Calculated properties

formula, space group, case, functional, remark, result
Mo4W3Nb4, -, "(110) thin film, thickness t ≈ 9 Å (ordered-cell indices), Cr substitution at the outermost W sites", DFT (PBEsol), -, density of states within about 0.2 eV of the Fermi level 0.862 states/eV per atom
Ga4NPAs2, I-42m, "(100) surface, 10.6 Å film", hybrid DFT (HSE06), -, computed band gap 0.8 eV
Zn2Hg3Mg2Te7, P1, "aluminum substitutional on zinc (site 1 of 2), substituted fraction x = 1/4", DFT (r2SCAN), -, substitution energy 0.8 eV
Hf5Zr2C7, I4/mmm, -, rev-vdW-DF2, -, density of states within about 0.4 eV of the Fermi level 0.151 states/eV per atom
Hg2CdSeTe2, I-4m2, -, HISS, -, computed widest gap near the Fermi level 0.695 eV; computed gap between filled and empty levels 0.695 eV
Al2InY5, Fmmm, "neutral antisite yttrium on the indium sublattice, cell size N_atoms = 32", OFR2, -, density of states within about 0.4 eV of the Fermi level 1.194 states/eV per atom
Mg4CdZnO6, C2/m, "neutral Mg vacancy (site 1 of 2), 24-atom cell", DFT (PBEsol), -, computed widest gap near the Fermi level 2.266 eV; computed gap between filled and empty levels 0.000 eV
Fe2Pt3, Fdd2, "(100) surface, 6.9 Å film", DFT (r2SCAN), -, surface energy 1.6 J/m²
Bi3Pt2Te, P-3, "lead substitutional on platinum (next to 6 Bi), substituted fraction x = 1/12", PET-MAD-S 1.6 (machine-learned potential), -, substitution energy 1.7 eV
CdCs2GeS3O, P1, -, hybrid DFT (HSE06), -, computed band gap 3.3 eV
Hf4Y2C3N3, P2/m, -, DFT (r2SCAN), -, volume 13 Å³ per atom
ordered MgSe0.5S0.5, P4/mmm, -, AM05, doubtful: it includes the strain energy of another functional's geometry, energy of mixing from MgSe and MgS in the Fm-3m structure 21.27 meV/atom
NiMnSe4, C2/m, -, GAM, -, density of states within about 0.4 eV of the Fermi level 0.508 states/eV per atom; spin polarisation near the Fermi level 4.97 %; largest spin moment on one atom 3.333 μB
Mn6Ca3SI17, Cm, -, r2SCAN+rVV10, -, lattice constant a 15.74 Å; lattice constant b 12.51 Å; lattice constant c 9.995 Å
ordered AlP0.75As0.25 (11-20) surface, P3m1, 9.7-Å-thick slab, hybrid DFT (HSE06), -, ionization potential 6.1 eV
Ru3Ta5 (110) surface, P4/mmm, 4.5-Å-thick slab, DFT (r2SCAN), -, surface energy 2.5 J/m²
Al2YInN4, P3m1, "+3% biaxial strain in the (0001) plane, indexed on the ordered cell", hybrid DFT (HSE06), -, computed widest gap near the Fermi level 2.406 eV; computed gap between filled and empty levels 2.406 eV
LuSBr, Pmmn, "arsenic substitutional on sulfur, substituted fraction x = 1/8", r2SCAN+D3(BJ), -, substitution energy 3.6 eV
RhCo2Pt, -, "(100) film, about 7 Å thick, with Ni for the outermost Co", DFT (PBEsol), -, net moment 0.8 μB per atom
tetragonal SFRO (100) surface, -, 11.0-Å-thick slab, DFT (r2SCAN), doubtful, electron affinity 3.9 eV
ordered NbSe1.75S0.25, P3m1, -, DFT (LDA), doubtful: it includes the strain energy of another functional's geometry, energy of formation -0.9 eV per atom
CuNi3Fe2 (110) surface, P4/mmm, 7.0-Å-thick slab, DFT (r2SCAN), -, net moment 1.4 μB per atom
GaAg3Au3, P6_3/m, "cadmium substitutional on gallium, substituted fraction x = 1/4", DFT (r2SCAN), -, substitution energy -0.3 eV
K2TeI4, I4/mmm, "bromine substitutional on iodine, substituted fraction x = 1/16", DFT (r2SCAN), -, computed widest gap near the Fermi level 1.647 eV; computed gap between filled and empty levels 1.647 eV
AuPt3Sb8 (0001) surface, R-3, 11.3-Å-thick slab, r2SCAN+SOC, doubtful: it includes the strain energy of another functional's geometry, surface energy 1.2 J/m²
CuLa6Se5, C2/m, -, r2SCAN+D4, -, energy of formation -1.9 eV per atom
W3Fe (110) surface, Fm-3m, 4.4-Å-thick slab, DFT (PBEsol), -, computed band gap 0.0 eV
V5P3, P6_3/mcm, "neutral vacant vanadium site (15-fold site), supercell of 32 atoms, under phosphorus-rich conditions", r2SCAN+D3(BJ), -, defect formation energy 0.6 eV
Hf5Se7Te3, P3m1, "Nb substituting for Hf (site 5 of 5), 1 in 15", BEEF-vdW, -, density of states within about 0.4 eV of the Fermi level 0.293 states/eV per atom
LuPtSn, P-62m, "(10-10) surface, 19.1 Å film", HISS, -, computed band gap 0.0 eV
PtCaSr, F-43m, "neutral vacant calcium site, 48-atom host supercell, chemical potentials taken from the elemental phases", r2SCAN+D3(BJ)+SOC, doubtful, defect formation energy 1.2 eV
Mo3NbS3Se5, Cm, "tellurium substitutional on selenium (site 3 of 5), substituted fraction x = 1/10", r2SCAN+D3(BJ)+SOC, doubtful: it includes the strain energy of another functional's geometry, substitution energy 0.8 eV